crystal  symmetry  method  σ_abs/V for a small spherical nanoparticle in water at λ = 400–700 nm [μm²/μm³]  σ_abs/V for a small spherical nanoparticle in water at λ = 700–1350 nm [μm²/μm³]
Sr2Pt3Zn4In  P-4m2  r2SCAN  22  5.3
Ca5Pt3  I4/mcm  r2SCAN  27  7.3